Computed values

## Ta4Ti3VFe4 (P2/m)
DFT-r2SCAN results
remark: doubtful
formation energy: -0.09 eV per atom

## MgRhCuSn (F-43m)
DFT-HSE06 results
remark: doubtful: it includes the strain energy of another functional's geometry
formation energy: -0.45 eV per atom

## TiNb3CN3 (R3m)
DFT-HSE06 results
remark: doubtful: it includes the strain energy of another functional's geometry
formation energy: -1.17 eV per atom

## Mo2ReSe6 (Cm)
MS-B86bl results
remark: doubtful: it includes the strain energy of another functional's geometry
formation energy: -0.39 eV per atom

## TaWSi (P-62m)
PET-OMat-S (machine-learned potential) results
formation energy: -0.40 eV per atom

## Hf3Ti2S4Se6 (Cm), 2D sheet, 1-layer
vdW-DF results
remark: doubtful: it includes the strain energy of another functional's geometry
formation energy: -1.39 eV per atom

## LaIr2B2C (I4/mmm)
DFT-HSE06 results
remark: doubtful: it includes the strain energy of another functional's geometry
formation energy: -0.64 eV per atom

## LaRhGa (P6_3/mmc)
SOGGA results
remark: doubtful: it includes the strain energy of another functional's geometry
formation energy: -0.70 eV per atom

## TaNb3C2N2 (P-6m2)
mBEEF results
remark: doubtful: it includes the strain energy of another functional's geometry
formation energy: -0.84 eV per atom

## TiRuSi (Pnma)
r²SCAN+SOC results
formation energy: -0.88 eV per atom

## Mn5Co2 (C2/c)
SOGGA results
remark: doubtful: it includes the strain energy of another functional's geometry
formation energy: -0.07 eV per atom

## ZrPd4Zn5 (P4/mmm)
DFT-r2SCAN results
formation energy: -0.53 eV per atom